First-principles data

CaMgAsN3 in No. 9 by HSE06 -> calculated direct gap Eg^dir 4.30 eV, calculated electronic band gap Eg with SOC included 4.20 eV, crystallographic density Dx 3.76 g cm⁻³, signed distance to the hull of all other phases (positive above) 27 meV/atom
Ba7Al2Se9 in No. 149, v_Se⁰, Se-rich regime by r²SCAN+rVV10 -> ΔEf 4.2 eV
VOsIrZn in F-43m, interstitial H by r2SCAN -> interstitial hydrogen binding energy -1.17 eV, relaxation volume of one H interstitial 3.6 Å^3, change in total magnetic moment of the cell on adding one H atom 0.00 μ_B
Ti5Ge4 in P63/mcm, compare: structure by BEEF-vdW -> formation energy calculated with the BEEF-vdW functional -0.634 eV per atom, σ(ΔEf) over the BEEF-vdW ensemble 0.134 eV per atom, BEEF-vdW error estimate for the energy above the trial's reported lower-lying structure 15 meV/atom, ensemble probability of a negative energy relative to the trial's reported lower-energy structure 31 %
CsGaPo2 in No. 15 by HSE06 -> calculated direct gap Eg^dir 1.28 eV, calculated electronic band gap Eg with SOC included 0.62 eV
MgIn2SnN4 in No. 82 by DD-r²SCANH with spin-orbit coupling -> calculated electronic band gap 1.5 eV
InGaSeS2(0001) slab in No. 164 by r²SCAN+rVV10 (remark: about 1.8 eV more on a face of like energy) -> semilocal ionisation potential IP = E_vac − EV 5.52 eV, E_vac − E_CBM (semilocal DFT) 4.04 eV
Y7BiN7(001) slab in No. 123 by r2SCAN -> surface energy 0.2 J m-2